Computed values

| formula | symmetry | system | theory | remark | result |
|---|---|---|---|---|---|
| an extra Mo atom in amorphous Ta3N5 | - | charge +4, Fermi level at mid-gap, mean over cells' lowest sites | DD-PBE0 on r²SCAN geometries | not checked against measurements; a learned potential made the glass | solution energy (atomic Mo reference) -8.21 eV |
| OH adsorbed on Mo(321) precovered with 5.4 I per nm² | - | 1.11 nm² cell | rev-vdW-DF2 | - | minimum adsorbate–surface O–Mo distance 2.10 Å; internal O-H bond length of the adsorbate 0.98 Å |
| aqueous conversion of [NiF(H2O)5]²⁺ (octahedral, doublet) to [Ni(HF)(OH)(H2O)4]²⁺ (octahedral, quartet) | - | balanced by liquid water | LC-ωPBE-D3(BJ)/SMD//B3LYP-D4 with no outer waters | not checked against measurements | standard Gibbs free energy change at 25 °C 15.5 kJ mol⁻¹ |
| amorphous In-Ga mixed oxide with a molar In-to-Ga ratio of 1:5 | - | O atom (bonded to 3 Ga; 3.09 Å from the defect) at interstitial H (charge +1; as a hydroxyl; nearest metals Ga at 2.4 Å, Ga at 2.5 Å, Ga at 2.6 Å, Ga at 2.8 Å and Ga at 3.1 Å) | DFT-r2SCAN | not checked against measurements; a learned potential made the glass; includes a lasting rearrangement of the glass; without the cell's charged background, about 0.2 eV higher per unit of positive charge; with the core hole its sign may differ | initial-state O 1s binding energy relative to the average for oxygen in the defect-free film 0.64 eV; O 1s BE shift (initial state only, same atom, defective minus pristine) 0.09 eV |
| In-Ga-Zn oxide (amorphous, 2:1:2 metal atomic ratio) | - | Zn atom (bonded to 4 O; 3.11 Å from the defect) at an O vacancy holding two H (charge +2; as one H on metal and a hydroxyl; the missing O was bonded to 1 In, 1 Ga and 1 Zn; nearest metals Ga at 1.7 Å, In at 2.3 Å, Zn at 2.4 Å, In at 3.3 Å and Zn at 3.4 Å) | LAK on r²SCAN geometries | such values missed their lab check; a learned potential made the glass | C_Q(⁶⁷Zn) 21.5 MHz |
| amorphous In-Ga mixed oxide with a molar In-to-Ga ratio of 2:1 | - | O atom (bonded to 2 In and 1 Ga; 2.64 Å from the defect) at an O vacancy (charge +2; the missing O was bonded to 2 In and 2 Ga; nearest metals Ga at 2.3 Å, Ga at 2.3 Å, In at 2.4 Å, In at 2.4 Å and In at 3.6 Å) | HSE06 on r²SCAN geometries | such values missed their lab check; a learned potential made the glass | C_Q(¹⁷O) 6.18 MHz |
| amorphous-phase Al3O3N | - | reaction Al-N + H2 → Al-H + H-N of one molecule with one Al-N bond, at one 1.85 Å bond picked as typical, with the attacked Al bonded to 2 O and 2 N, and the leaving N to 4 Al at angles of 85°, 107° and 125° to the bond, in the product | r²SCAN+rVV10 | a learned potential made the glass; other bonds change too; the attacked bond doesn't fully break | net atomic charge on the attacked Al (Bader) 2.44 e; Bader charge of the leaving nitrogen -2.07 e; partial charge (Bader) on the attacking H of the molecule -0.80 e; transferred-H Bader charge 0.41 e |
| wurtzite gallium mononitride | P63mc, no. 186 | Sc_Ga-Zn_Ga, charge 0, spin 1/2, about Cs symmetry, nucleus: Ga with 4 N at 1.94 to 1.95 Å, 4.43 Å from the atom with the most spin, mean of 2 alike | PBEsol on HSE06 geometries | the isotropic part lacks core polarization | gallium-69 contact hyperfine constant -9.35 MHz; Ga-69 dipolar hyperfine constant A_dip (A∥ = A_iso + 2A_dip) 0.68 MHz |
| NH3-assisted Si-Ge hydrolysis step in aqueous etching of SiGe (modeled by the SiH(GeH3)2-GeH3 cluster) | - | 3 further explicit waters, etchant at 1 mol/L, direct path with no adduct | PBE0-D3(BJ)/SMD//B3LYP-D4 | this method missed its lab check; the change with temperature is unreliable; ωB97M-V's barriers for Ge and SiGe are far above those from measured etch rates | base-10 logarithm of the per-bond Eyring rate in s⁻¹ at 80 °C and an etchant concentration of 1 mol L⁻¹ 0.2 |
| Pt on Si's site with added H near the interface of HfO2/SiO2 on Si0.75Ge0.25(001) strained to Si | - | 3.1 Å into the Si0.75Ge0.25 from interface 1, the upper (001) face of Si0.75Ge0.25 against SiO2 | DFT-HSE06 | one site in one model; shallow levels aren't counted | stable charge state at the VBM of Si0.75Ge0.25 0.00 e; stable charge state at the CBM of Si0.75Ge0.25 -1 e |
| ferroelectric orthorhombic hafnium(IV) oxide | - | Ti_Hf-V_O, charge +1, spin 1/2, on the O site with 4 Hf at a mean 2.18 Å, about C1 symmetry, nucleus: O with 3 Hf at 2.09 to 2.32 Å and 1 Ti at 2.23 Å, 2.23 Å from the atom with the most spin | DFT-HSE06 | the electron may be partly the host's own | ¹⁷O principal hyperfine coupling constant (smallest in magnitude) 0.79 MHz; intermediate-magnitude principal value of the ¹⁷O hyperfine tensor 1.27 MHz; largest-magnitude principal value of the ¹⁷O hyperfine tensor -4.40 MHz; A_iso^core(¹⁷O) 0.56 MHz |
| Y-doped zinc-blende AlN (8.33% of cations replaced) | - | stress-free, one quasi-random Al44Y4N48 cell | HSE06 on r²SCAN+rVV10 geometries | not checked against measurements | energy difference from the wurtzite phase, E − E_wurtzite 37.4 meV per formula unit |
| bixbyite diindium trioxide | - | Bi_In, charge +1, spin 1/2, on the In site with 6 O at a mean 2.19 Å, about C2 symmetry, nucleus: In with 6 O at 2.13 to 2.22 Å, 3.89 Å from the atom with the most spin, mean of 2 alike | PBEsol on HSE06 geometries | the isotropic part lacks core polarization | indium-115 isotropic HFC constant 37.0 MHz; anisotropic ¹¹⁵In hyperfine interaction constant b (A∥ = a + 2b) 1.20 MHz |
| hexagonal La2O3 | P-3m1 | Zr on La's site next to interstitial O, charge +2, spin 1/2, about C1 symmetry | DFT-HSE06 | - | integrated spin density summed over all La sites -0.01 electrons; integrated spin density summed over all O sites 1.02 electrons; integrated spin density summed over all Zr sites -0.01 electrons |
| Ag_1 on clean MgO(100) | - | - | HSE06+D3(BJ)//r²SCAN+rVV10 | the same calculation in r2SCAN+rVV10 missed its lab check on metal adatoms | adatom adsorption energy, E_ads = E(slab+atom) − E(slab) − E(atom) -0.703 eV |
| amorphous In-Zn mixed oxide with a molar In-to-Zn ratio of 1:2 | - | O atom (neighbours Zn at 1.90 Å (which has 4 O), Zn at 2.01 Å (5 O), In at 2.10 Å (5 O)), defect-free, quenched sample 1, 1 eV broadening, energy scale calibrated to ZnO's measured peak | LAK with a full core hole on r²SCAN geometries | not checked against measurements; a learned potential made the glass | peak absorption cross section at the oxygen K edge (1st peak out of 4) 1.03 Mb; maximum cross-section σ_max of O K-edge absorption peak 2 of 4 0.57 Mb; O K-edge XANES intensity at the top of peak 3 of 4 (as a cross section) 0.58 Mb; O K-edge XAS intensity at the top of peak 4 of 4 (as a cross section) 0.54 Mb |
| regular near-interface Si–Si bond in SiO2/Si0.75Ge0.25(001) (Si0.75Ge0.25 pseudomorphic to Si) | - | 1.5 Å into the Si0.75Ge0.25 from interface 1, total charge 0, reaction: Si-Si + H2 → Si-H + H-Si | r²SCAN + harmonic transition-state theory | one path at one site in one model; only H's modes are counted; no tunnelling; not checked against measurements | ratio of forward rate constants for H and D, k_f(H)/k_f(D), at 125 °C 3.3; ratio of forward rate constants for H and D, k_f(H)/k_f(D), at 400 °C 2.3; k_r,H/k_r,D at 125 °C 4.3; k_r,H/k_r,D at 400 °C 2.3 |
| interstitial O near the interfaces of HfO2 on an interfacial SiO2 layer on Si(110) | - | 1.1 Å into the amorphous HfO2 from interface 3, the second interface of SiO2 with HfO2, bonded to 3 Hf + 1 O at charge 0, bonded to 2 Hf at charge -2 | DFT-HSE06 | one site in one model; its depth differs with its charge | net spin moment of the cell at charge -2 0.00 μB; d_min of the O atom (bond to Hf, q = -2) 1.940 Å; IAO charge on the oxygen atom (q = -2) -0.73 e |
| Al(CH2)(CH3)Cl + HF abstraction channel of the gas-phase F + Al(CH3)2Cl reaction | - | - | r²SCAN-D4//ωB97X-D3(BJ) | the same calculation in ωB97M-V missed its lab check on activation energies; the saddle lies below the separated products | H(TS) − H(separated reactants) at 298 K on the doublet (S = 1/2) surface -207.7 kJ mol⁻¹ |
| SiO2/4H-SiC(11-20) stack | - | C vacancy (charge +2; 0.8 Å into the 4H-SiC from the interface; nearest its centre are O at 0.3 Å, Si at 1.7 Å and Si at 1.9 Å) in a stack | PBEsol on HSE06 geometries | atoms' shifts narrowly missed their lab check; one small model of the interface; atoms move off their sites | initial-state C 1s XPS shift produced by the defect at a single atomic site 2.9 Å from its center 1.31 eV; defect-induced C 1s XPS binding energy shift in the initial-state approximation for the one atom of the lower-valued of 2 types located 3.0 Å from the center of the defect 0.98 eV; initial-state C 1s BE shift due to the defect for the atom with the higher of 2 distinct values 3.0 Å from its center 1.22 eV; defect-induced C 1s XPS binding energy shift in the initial-state approximation for the one atom of the lower-valued of 2 types located 3.1 Å from the center of the defect 0.79 eV; defect-induced ΔE_B(C 1s) (initial state, averaged over 2 atoms 3.1 Å from the defect center, higher of 2 distinct values there) 1.03 eV; initial-state O 1s XPS shift produced by the defect at a single atomic site 3.1 Å from its center 1.34 eV |
| gas-phase ligand exchange Ir(acac)(cod) + TiCl4 → Ir(cod)Cl + Ti(acac)Cl3 | - | acac: acetylacetonate, cod: 1,5-cyclooctadiene | transition-state theory with Eckart tunneling on ωB97M-V//ωB97X-D3(BJ) | not checked against measurements; overstated, as the saddle lies below the reactants | log10 of the high-pressure-limit rate constant (cm³ molecule⁻¹ s⁻¹) at 100 °C -15.8; log10 of the high-pressure-limit rate constant (cm³ molecule⁻¹ s⁻¹) at 200 °C -15.8; log10 of the high-pressure-limit rate constant (cm³ molecule⁻¹ s⁻¹) at 300 °C -15.8; log10 of the high-pressure-limit rate constant (cm³ molecule⁻¹ s⁻¹) at 400 °C -15.8 |
| Si–Si bond breaking by HF attack on SiH(SiH3)2-SiH3 in water (cluster model for Si) | - | no further explicit waters, etchant at 1 mol/L, direct path with no adduct | PBE0-D3(BJ)/SMD//B3LYP-D4 | this method missed its lab check | Gibbs free energy of the reactant complex relative to the separated reactants at 25 °C 16.5 kJ mol⁻¹; Gibbs energy of the transition state relative to the separated reactants (Si-F forming, Si-Si breaking and H transfer, 25 °C) 190.3 kJ mol⁻¹; G(product complex) − G(separated reactants) at 25 °C -44.3 kJ mol⁻¹ |
| WSe2 | - | recoiling Se atom, 2H polytype, bonded to 3 W, 150-atom cell at 0 K, at r2SCAN+rVV10's lattice, kicked along [-0.18 -0.82 1 0.12], 50° from pointing at a bonded neighbour, on a line that passes 0.8 Å from the W atom 4.1 Å ahead | r²SCAN molecular dynamics | - | maximum kinetic energy of any atom other than the PKA at a recoil energy of 29.7 eV 5.7 eV; maximum kinetic energy of any atom other than the PKA at a recoil energy of 35.7 eV 7.0 eV; maximum kinetic energy of any atom other than the PKA at a recoil energy of 42.8 eV 9.9 eV; maximum kinetic energy of any atom other than the PKA at a recoil energy of 46.9 eV 12.4 eV; maximum kinetic energy of any atom other than the PKA at a recoil energy of 51.4 eV 15.1 eV |
| gas-phase dissociative electron attachment e⁻ + PtCp2 → PtCp⁻ + Cp | - | - | ωB97M-V//ωB97X-D3(BJ) | not checked against measurements | E_th (thermochemical, 0 K) 2.05 eV |